First-principles data

Formula & Symmetry & System & Theory & Remark & Average electron effective mass [m_0] & measured \\
\hline
monoclinic lead pyrophosphate (Pb2P2O7) & P2_1/c, #14 & (001) plane strained biaxially by +3% & GGA-PBEsol & doubtful & 0.93 & - \\
monoclinic AgAlSSe & Cc, #9 & - & DFT-LDA & - & 0.17 & - \\
MgHgZnTe3 & C2221 & - & GGA-PBE & - & 0.09 & - \\
HfSSe & - & sheet, +3.2% uniaxial strain along a shortest lattice vector, other dimensions held & GGA-PBEsol & doubtful & 0.37 & - \\
Si2N2O & Cmc21 & +2% uniaxial strain along [100] & GGA-PBE & - & 0.46 & - \\
8H-zinc sulfide & P6_3mc, #186 & (0001) plane strained biaxially by -1% & GLLB-SC & - & 0.21 & unstrained ZnS (hexagonal (C6v)): electron mass = 0.28 m_e (single crystal) \\
trigonal GeSi5C6 & P31m, #157 & (10-10) plane strained biaxially by +1%, remaining dimensions unchanged & GGA-PBE & - & 0.37 & - \\
monoclinic YAl3N4 & C2/m, #12 & - & GLLB-SC & - & 0.38 & - \\
monoclinic CuAlW2O8 & P2, #3 & - & GGA-PBEsol & doubtful & 2.21 & - \\
orthorhombic mercury(I) tellurite (Hg2TeO3) & Pma2, #28 & - & PBE+D4 & - & 0.69 & - \\
rhombohedral ordered AlP0.25As0.75 & R3m, #160 & - & GGA-PBEsol & - & 0.31 & - \\
tetragonal ordered Hf0.75Ti0.25O2 & I-42m, #121 & - & GGA-PBEsol & - & 2.93 & - \\
hexagonal ordered AlSe0.5S0.5 & P-6m2, #187 & - & PBE+D4 & - & 0.81 & - \\
tetragonal CdSn3O4 & P4mm, #99 & - & rVV10 & - & 1.03 & - \\
trigonal CaSnPbCl6 & P312, #149 & (0001) plane strained biaxially by +1.2% & revTPSS & - & 0.67 & - \\
monoclinic AuCu7O4 & P2/m, #10 & - & r2SCAN meta-GGA & - & 1.20 & - \\